DFT results

HSE06-D3(BJ)//r2SCAN+rVV10 predicts that the etch step (*O)3Si(OH) + HF(g) + H2O(g) → (*O)2SiF(OH) + *OH + H2O(g) (HF breaking the Si-O back bond, with H2O as the proton's relay) on α-quartz SiO2(10-10) with 7.6 vicinal silanols per nm² (1.31 nm² surface cell) has a computed pre-reaction bandgap of the thin slab with surface states of 7.54 eV, a highest occupied level of the slab relative to the vacuum level before reaction of -9.41 eV, an E_LUMO (slab, before reaction, vs. vacuum) of -1.87 eV, a computed transition-state bandgap of the thin slab with surface states of 7.01 eV, a computed post-step slab gap (thin slab, incl. surface states, free of gaseous products) of 7.40 eV and a slab HOMO energy vs. vacuum after reaction, with any gas-phase product removed of -9.27 eV.
HSE06-D3(BJ)//r2SCAN+rVV10 predicts that the etch step (*Si)2SiF2 + Cl2(g) → (*Si)SiClF2 + *SiCl (Cl2 breaking the Si-Si back bond; once the site has reacted with 1 F2) on dimerized Si(100)-(2×1) with one terminal Si-F bond per dimer atom (1.18 nm² surface cell) (remark: its k-points omit Γ, so the gap may be too wide) has a computed pre-reaction bandgap of the thin slab with surface states of 1.91 eV, a highest occupied level of the slab relative to the vacuum level before reaction of -7.13 eV, an E_LUMO (slab, before reaction, vs. vacuum) of -5.22 eV and a computed transition-state bandgap of the thin slab with surface states of 1.52 eV.